| Formula | Space group | Case | Theory | Mean atomic volume [Å3/atom] |
|---|---|---|---|---|
| orthorhombic VMnB₄ | Pmmm | under biaxial strain of -2.4% in the (100) plane | DFT-PBE | 7 |
| orthorhombic PdNiGeSi | Pmn2₁ | - | DFT-PBE | 14 |